Computed values

compound & symmetry & functional & heat of formation [eV per atom] \\
\hline
lanthanum copper silicide (LaCu5Si) & P-1, #2 & r²SCAN & -0.3 \\
S2 Sb2 Se1 Te1 Tl2 & P-1, #2 & vdW-DF-cx & -0.3 \\
Cs-Au-Hg-Bi compound Cs2Au2HgBi2 & C2/m, #12 & r²SCAN & -0.3 \\
calcium copper technetium oxide (CaCu3Tc4O12) & Im-3, #204 & r²SCAN+U+rVV10 & -1.7 \\
Se3 Si2 & P-3, #147 & r²SCAN+rVV10 & -0.4 \\
CoZr3S6 & Cm & r²SCAN & -1.6 \\
lead scandium osmium oxide (Pb2ScOsO6) & R3, #146 & r²SCAN & -1.9 \\
Ti-Ta-Cr compound TiTaCr & Cmmm, #65 & r²SCAN & 0.1 \\
Sb1 Se1 Te1 & C2/m, #12 & vdW-DF3-opt2 & -0.1 \\
Cd1 K2 P2 Rb4 Te1 & R-3m, #166 & r²SCAN & -0.7 \\
yttrium hafnium nitride (YHf3N5) & P6_3/mmc, #194 & r²SCAN & -1.8 \\
chromium vanadium sulfide (Cr3VS8) & P6_3/mmc, #194 & r²SCAN & -0.8 \\